First-principles data

formula & space group & system & theory & remark & result \\
\hline
single K atom on freestanding 1H-WS2 monolayer with two adjacent S column vacancies (four S atoms missing) & - & where it lands, in a periodic sheet of 77 atoms & r²SCAN+rVV10 & - & E_HOMO − E_vac (atom side) -4.57 eV; lowest unoccupied level relative to vacuum on the atom side -4.10 eV \\
SiF2I(ads) → SiFI(ads) + F(ads) on Si-terminated Mo3Si(110) & - & - & RPBE//rev-vdW-DF2 & - & intrinsic activation energy of the surface step, from the adsorbed reactant 0.84 eV \\
wurtzite aluminum nitride & - & defect pair of a substitutional Y impurity at the Al site and a vacancy on the Al sublattice, in its lowest form at each charge & DD-r²SCAN & not checked against measurements & relaxation volume (charge state -2, electron reservoir at the VBM) 13.7 Å³; ΔV_rel (q = -2, E_F = E_C) -0.3 Å³; ∂E^f/∂ε_biax, (001) plane, tensile ε > 0, q = -2, E_F = VBM -622 meV/%; lowest slope of formation energy vs. tensile strain among defect orientations, uniaxial stress along [100], charge -2, Fermi level at the valence band maximum -225 meV/%; max ∂E_form/∂ε for [100] uniaxial stress, tension positive, maximum taken over orientations, charge state q = -2, ε_F = VBM -219 meV/% \\
pair of neutral Na and Rb atoms in vacuum & - & lowest electronic state found, classical scattering by the repulsive part of the potential, Na striking Rb at rest, by laboratory energy & scalar-relativistic r²SCAN & not checked against measurements & nuclear contribution to the stopping cross section at 127 eV 146 eV Å²; nuclear contribution to the stopping cross section at 381 eV 239 eV Å²; nuclear contribution to the stopping cross section at 1269 eV 392 eV Å²; nuclear contribution to the stopping cross section at 3807 eV 529 eV Å² \\
an isolated pair of neutral N and Hf atoms & - & lowest electronic state found, relative to the separate atoms & scalar-relativistic r²SCAN & not checked against measurements; lacks spin-orbit coupling, which matters here & V(r = 0.8 Å) 130.6 eV; V(r = 0.9 Å) 73.61 eV; V(r = 1 Å) 40.49 eV; V(r = 1.1 Å) 21.16 eV; V(r = 1.2 Å) 9.578 eV; V(r = 1.3 Å) 2.506 eV \\
OH-terminated α-cristobalite SiO2(101) with 4.9 OH nm⁻² as single silanols & - & reaction O-H* + SiH2I2 → O-SiHI2* + H2 (first ligand exchange), 1.63 nm² cell & HSE06-D3(BJ)//r²SCAN+rVV10 with a ωB97M-V cluster correction & not checked against measurements & reactant adsorption energy (negative if bound) -0.71 eV; E(separated products) − E(separated reactants) -1.37 eV; energy of the adsorbed products relative to the separated reactants, prior to desorption -1.44 eV; energy required to desorb the gaseous product 0.07 eV \\
zinc-blende AlAs & F-43m & Se on As's site, charge +1, no free-carrier scattering, 1e20 defects/cm³ & HSE06 (partly with r²SCAN force constants) + T-matrix and Boltzmann transport & the same calculation in r2SCAN missed its lab check on dopants that give free carriers; the defect's scattering is probably a little low; the change in the bonds probably reaches beyond the atoms calculated & average inverse relaxation time for phonon-defect scattering at 0.5 THz (force-constant change ΔK only) 0.00055 ns⁻¹; average inverse relaxation time for phonon-defect scattering at 1 THz (force-constant change ΔK only) 0.010 ns⁻¹; average inverse relaxation time for phonon-defect scattering at 1.5 THz (force-constant change ΔK only) 0.070 ns⁻¹; average inverse relaxation time for phonon-defect scattering at 2 THz (force-constant change ΔK only) 0.44 ns⁻¹; average inverse relaxation time for phonon-defect scattering at 3 THz (force-constant change ΔK only) 4.9 ns⁻¹; average inverse relaxation time for phonon-defect scattering at 4 THz (force-constant change ΔK only) 2.8 ns⁻¹ \\
one Y atom on a freestanding ML h-BN membrane with a double-vacancy (DV) defect & - & - & rev-vdW-DF2 on r²SCAN+rVV10 geometries & not checked against measurements; leaving the opening costs more & through-plane migration barrier across the sheet from the landing site 2.24 eV \\